DFT results

Compound & Symmetry & Case & Method & Remark & Result \\
\hline
Pb$_{6}$Se$_{5}$Te & C2/m, No. 12 & neutral selenium vacancy (VSe) (site 1 of 3), 36-atom supercell, referenced to the pure elements & DFT-HSE06 & doubtful: it includes the strain energy of another functional's geometry & defect formation enthalpy ΔH$_{f}$ 2.5 eV \\
BiAsTe$_{3}$ & P2$_{1}$/m, No. 11 & - & DFT-PBEsol & - & min. optical phonon freq. at Γ (imag. as negative) 27.67 cm-1 \\
MgGeAs2 & I-42d & Nb substituting for Mg, 1 in 10 & DFT-PBEsol & - & net spin magnetic moment per cell 1 μ_B; highest spin moment of any atom 0.474 μ_B \\
Cu$_{3}$NiPt$_{2}$ & C2/m, No. 12 & - & GAM & doubtful: it includes the strain energy of another functional's geometry & formation energy per atom -0.1 eV per atom \\
RuMoNbC (11$\bar{2}$0) surface & P$\bar{6}$m2, No. 187 & 4.5 Å thin film & vdW-DF3-opt1 & doubtful: it includes the strain energy of another functional's geometry & surface energy per unit area 2.9 J m-2 \\
ScY$_{4}$S$_{4}$ (100) surface & I4/m, No. 87 & 8.4 Å thin film & r2SCAN+SOC & - & DOS within ~0.2 eV of E$_{F}$ 0.555 states/eV per atom \\
ordered W$_{0.25}$Mo$_{0.75}$ & Fm$\bar{3}$m, No. 225 & - & PBEsol+DMFT & - & largest paramagnetic-state d-shell local moment at long times 0.074 μ_B; maximum equal-time d-shell moment 1.744 μ_B \\
GaHf$_{6}$Sb$_{2}$ (10$\bar{1}$0) surface & P$\bar{6}$2m, No. 189 & 6.5 Å thin film & r2SCAN+D3(BJ)-ATM & - & DOS within ~0.2 eV of E$_{F}$ 1.070 states/eV per atom \\
ordered Hg$_{0.5}$Zn$_{0.5}$O (110) surface & I$\bar{4}$2d, No. 122 & 7.0 Å thin film & DFT-r2SCAN & - & mean nearest-neighbour distance 1.929 angstrom; film thickness measured between the outermost atomic centers 6.358 angstrom; minimum distance between any two atoms 1.831 angstrom \\
Ni3Al2 & Fdd2 & Co substituting for Ni (site 1 of 2), 1 in 18 & DFT-HSE06 & - & DOS within ~0.4 eV of E$_{F}$ 0.392 states/eV per atom \\
Al$_{3}$GaAs$_{2}$Sb$_{2}$ & P3m1, No. 156 & - & LAK & - & electron effective mass m* 0.09 mₑ \\
Sb6Se4Te5 & C2/m & Br substituting for Se (3-fold site), 1 in 12 & DFT (LDA) & doubtful: it includes the strain energy of another functional's geometry & substitution energy E$_{sub}$ -0.4 eV \\
MnP-type platinum monogermanide (110) surface & Pnma, No. 62 & 9.4 Å thin film & r2SCAN+SOC & - & DOS within ~0.2 eV of E$_{F}$ 0.408 states/eV per atom \\
Sc2MnFeCGe2 & Cm & (010) surface, 7.3 Å film & DFT-PBEsol & - & workfunction 4.2 eV \\
HfFePtAl & F-43m & (110) surface, 8.7 Å film & mBEEF & - & DOS within ~0.2 eV of E$_{F}$ 0.591 states/eV per atom; electron spin polarization in an energy window around E$_{F}$ -28.16 %; highest spin moment of any atom 2.576 μ_B \\
hcp calcium metal (0001) surface & P6$_{3}$/mmc, No. 194 & 9.6 Å thin film & DFT-HSE06 & doubtful: it includes the strain energy of another functional's geometry & surface energy per unit area 0.5 J m-2 \\